{"formula": "amorphous-phase InGaZnO₄", "case": "H atom (neighbours Ga at 1.65 Å (which has 3 O), Zn at 1.72 Å (3 O); nearest O at 2.75 and 2.85 Å) at an O vacancy holding one H (charge 0; as H on metal; the missing O was bonded to 1 Ga and 2 Zn; nearest metals Ga at 1.7 Å, Zn at 2.1 Å, In at 2.6 Å, Zn at 3.0 Å and Zn at 3.4 Å)", "xc": "LAK on r²SCAN geometries", "remark": "not checked against measurements; a learned potential made the glass; this form is never the stable one in HSE06", "isotropic hyperfine constant A_iso of ¹H [MHz]": 33.9, "¹H hyperfine coupling tensor principal component (smallest in magnitude) [MHz]": 30.3, "principal ¹H hyperfine coupling constant of intermediate magnitude [MHz]": 31.1, "principal ¹H hyperfine coupling constant of greatest magnitude [MHz]": 40.2}